Calculated properties

crystal  symmetry  functional  result
YMnInS3  Cmcm  r2SCAN with spin–orbit coupling  MAE/V 0.056 MJ/m³; magneto-crystalline anisotropy energy E_MCA 0.052 meV per magnetic atom
Y4SnC2S  P-6m2  r2SCAN meta-GGA  unscreened Drude plasma energy 3.27 eV; minimum principal-axis bare plasma energy ħω_p,min 0.22 eV; lowest bulk plasmon energy 0.88 eV; interband absorption onset energy 0.87 eV; optical transparency window width ΔE above the plasmon 0.00 eV; solar-weighted absorptance of an optically thick sample 58 %
Er5S7  C2/m  r2SCAN meta-GGA  C11 141 GPa; C12 57.6 GPa; C13 61.7 GPa; C22 168 GPa; C23 47.1 GPa; C33 144 GPa
La2SeS2  Immm  r2SCAN+rVV10  C44 2.9 GPa; C55 33.1 GPa; C66 19.2 GPa
Sc4GeAsS2  P2/m  r2SCAN meta-GGA  closest Sc–Ge contact distance 2.66 Å; closest Sc–As contact distance 2.68 Å; closest Sc–S contact distance 2.68 Å
TaS4I  C2/c  r2SCAN+rVV10  NN S–S separation 2.10 Å; closest Ta–S contact distance 2.50 Å; NN I–I separation 3.13 Å
Ta3WSe8  Cm  r2SCAN+rVV10  logarithmic volume derivative of the magnetic moment 0.68; bulk modulus under hydrostatic loading 37.8 GPa
La2OS2  Ibam  r2SCAN shifted to the HSE06 gap  long-wavelength limit of the optical refractive index n∞ 2.39; electronic contribution to the dielectric constant 5.69; optical constant n at 589 nm 2.51; static electronic birefringence 0.088; refractive-index anisotropy at 589 nm 0.105; threshold energy for direct absorption of 1 per micrometer 2.96 eV